r2SCAN+rVV10 predicts that triclinic FO27S4TcTe7 in P1 has a ρ of 4.52 g/cc, a decomposition energy ΔE_d (compound minus competing phases) of 40 meV per atom and an E_coh per atom of 4.15 eV/atom.
HSE06 predicts that orthorhombic ordered Ge0.25Si0.75 in Pmma has a calculated minimum direct energy gap of 0.87 eV and a calculated band gap including spin-orbit coupling of 0.83 eV.
r2SCAN predicts that monoclinic LaNb3O9(001) surface in C2/m has a surface formation energy of 1.0 J/m².
r2SCAN+D4 predicts that rhombohedral GeHfSe3 in R-3 has a ρ of 6.43 g/cc and a decomposition energy ΔE_d (compound minus competing phases) of 127 meV per atom.
r2SCAN predicts that orthorhombic Co6Mn5Si in Immm has an atomic volume of 11 Å^3/atom.
r2SCAN gives LaY2O4 in R-3m a ρ of 6.16 g/cc, a decomposition energy ΔE_d (compound minus competing phases) of 104 meV per atom, an E_coh per atom of 6.90 eV/atom and a DOS(E_F) of 0.23 per eV per atom.
r2SCAN+rVV10 gives monoclinic CaF12Ta2 in P2_1 a ρ of 4.91 g/cc, a decomposition energy ΔE_d (compound minus competing phases) of 7 meV per atom and an E_coh per atom of 5.65 eV/atom.
r2SCAN gives the (110) surface of VP2O7 in P-1 a H2O adsorption energy at a metal or metalloid cation site of -1.59 eV, a NH3 adsorption energy at a metal or metalloid cation site of -1.88 eV and an adsorption energy difference (H2O minus NH3) at a metal or metalloid cation site of 0.29 eV.
r2SCANh predicts that KBa3CuTe4 in R3m has a magnetic moment per atom of 0.0 μB per atom.
HSE06 gives cubic C3Mg2Th2 in I2_13 a calculated minimum direct energy gap of 0.93 eV and a calculated band gap including spin-orbit coupling of 0.50 eV.
r2SCAN+rVV10 predicts that monoclinic Zr(CO3)(OH)2 in P2_1 has a ρ of 4.09 g/cc, a decomposition energy ΔE_d (compound minus competing phases) of 37 meV per atom and an E_coh per atom of 5.67 eV/atom.
r2SCAN gives rhombohedral CuIr in R-3m (remark: the magnetic order is undecided) a magnetic moment per atom of 0.2 μB per atom.
r2SCAN gives hexagonal NbP4Si2(0001) surface in P6_3/mmc a workfunction of 5.6 eV.
r2SCAN gives hexagonal Mo3N6Ti2 in P6_3/mcm a formation enthalpy of -1.1 eV/atom.
HSE06 predicts that tetragonal AcO8TlW2 in I-4 has a calculated band-gap energy of 4.1 eV.
r2SCAN predicts that hexagonal Ge3Sc3Ti2 in P6_3/mcm has a bulk elastic modulus of 100 GPa.